With r2SCAN+rVV10//rev-vdW-DF2, we obtain for the reaction N2O* → N2* + O* on Mo(110) precovered with 4.5 N(CH3)2 per nm² (1.12 nm² cell) (remark: the same calculation in rev-vdW-DF2 missed its lab check on clean surfaces' barriers; an adsorbed state may be short-lived; it may split as it lands; the barrier may be far too high, as the path may not begin at the reactant's lowest pose; the barrier may be far too high, as the top wasn't joined to the reactant; no saddle, as the path falls straight to the products) an energy of the highest point on the proposed path relative to the adsorbed reactant of 0.25 eV.
With optB88-vdW//rev-vdW-DF2, we obtain for the reaction Si2H6* → 2 SiH3* on Ni/Si-terminated NiSi(111) precovered with 1.9 Me-amd per nm² (1.54 nm² cell, Me-amd: N,N'-dimethylacetamidinate) (remark: the same calculation in rev-vdW-DF2 missed its lab check on clean surfaces' barriers; an adsorbed state may be short-lived; the search may have missed a lower arrangement of the layer; the barrier may be far too high, as the top wasn't joined to the reactant; getting through the layer probably has a higher barrier; no saddle, as the path falls straight to the products) an energy of the highest point on the proposed path relative to the adsorbed reactant of 0.73 eV.
With rev-vdW-DF2, we obtain for the elementary step HCOOH* ⟶ COOH* + H* on a Ru(0001) surface precovered with trimethylenemethane, C(CH2)3, at 2.9 nm⁻² (1.02 nm² cell, tmm: trimethylenemethane) (remark: this method missed its lab check on clean surfaces' barriers; the barrier may be far too high, as the top wasn't joined to the reactant; no saddle, as the path falls straight to the products) an energy of the highest point on the proposed path relative to the adsorbed reactant of 0.51 eV and a proposed-path peak energy vs. separately adsorbed products of 0.99 eV.
With r2SCAN+rVV10//rev-vdW-DF2, we obtain for H transfer to the surface (SiH4* → SiH3* + H*) on the Si-terminated NbSi2(10-12) slab with a preadsorbed Cl layer of 9.1 atoms nm⁻² (1.53 nm² of surface per periodic cell) (remark: the same calculation in rev-vdW-DF2 missed its lab check on clean surfaces' barriers; the surface itself rearranges; an adsorbed state may be short-lived; the layer has a lower arrangement that the search missed; the layer rearranges into a higher form than its reference, and a lower one may exist; the search may have missed a lower arrangement of the layer; may include a further rebuilding of the surface; the barrier may be far too high, as the top wasn't joined to the reactant; no saddle, as the path falls straight to the products) an energy of the highest point on the proposed path relative to the adsorbed reactant of 0.54 eV.